Compound	Case	Functional	Remark	Shift of the vacuum level by the adsorbate (relative to the adsorbate-free surface) [eV]
hydroxylated monoclinic HfO2(-111), with 2.3 terminal OH and 2.3 bridging OH per nm²	adsorbed product of the step O-Ti(OiPr)3* + H2O → O-Ti(OH)(OiPr)2* + iPrOH (earlier: Ti(OiPr)4 binds at O-H and loses OiPr as iPrOH), coverage 0.76 per nm²	r²SCAN on r²SCAN+rVV10 geometries	the product may have lower forms	-0.71